Calculated properties

| Compound | System | Theory | Remark | Result |
|---|---|---|---|---|
| atomic H adsorbed on bare 4H-SiC(11-20) | adsorbate surface density 0.93 × 10¹⁸ m⁻² | r²SCAN+rVV10 | - | deformation energy of the substrate 0.58 eV; ΔE$_{int}$ of the deformed adsorbate and slab -3.80 eV; ΔE$_{c}$,nl on adsorption (nonlocal dispersion term) -0.03 eV; adsorption-induced change in zero-point energy 0.29 eV; largest harmonic wavenumber of the adsorbed species 2919 cm⁻¹ |
| O3 adsorbed on β-Si3N4(0001) with 6.0 NH2 and 6.0 NH per nm² | coverage 0.67 per nm², intact | r²SCAN+rVV10 | the gap nearly closes, so it's sensitive to the cell and method; at best metastable, as a reacted form is lower in r2SCAN+rVV10 | deformation energy of the substrate 0.06 eV; adsorbate distortion energy 0.07 eV; ΔE$_{int}$ of the deformed adsorbate and slab -0.75 eV; ΔE$_{c}$,nl on adsorption (nonlocal dispersion term) -0.12 eV; adsorption-induced change in zero-point energy 0.01 eV; largest harmonic wavenumber of the adsorbed species 1109 cm⁻¹ |